Computed values

Calculations on CH3CCH adsorbed on Al/Ni-terminated NiAl(110) precovered with 5.3 Al(CH3) per nm² (0.94 nm² cell) with rev-vdW-DF2 yield a shortest bond from adsorbate C to surface Al of 2.01 Å, a shortest bond from adsorbate C to surface Ni of 2.09 Å, a longest C-H bond length within the adsorbate of 1.11 Å and a longest C-C bond length within the adsorbate of 1.52 Å.
With rev-vdW-DF2, we obtain for Ru(C6H6)(chd) adsorbed on Al-terminated RuAl(100) precovered with 1.9 CH3CH(CH2)CH3 per nm² (1.61 nm² cell, chd: 1,3-cyclohexadiene) a shortest bond from adsorbate C to surface Al of 2.12 Å, a longest Ru-C bond length within the adsorbate of 2.30 Å and a longest C-C bond length within the adsorbate of 1.57 Å.